Simulation summary

According to HSE06 ΔSCF on r²SCAN+rVV10 geometries, an O atom (in a molecule with no bond to the surface; bonded to H and O; accepting an H bond from O, donating an H bond to O; one of 2 alike) of intact adsorbed H2O2 on amorphous Al2O3 surface with OH at an areal density of 7.2 nm⁻² (0.90 nm⁻² coverage) (remark: one small patch, and a learned potential made the glass; the surface is metastable, as it has a lower form; less sure, as electrons probably drifted into a level that the hole pulls down) has a binding energy Eb of the oxygen 1s level with respect to the vacuum level of the surface without adsorbates (calibrated to one measured line) of 538.65 eV and an oxygen 1s core-electron binding energy shift (ΔCEBE) from the same level in the substrate of 2.66 eV.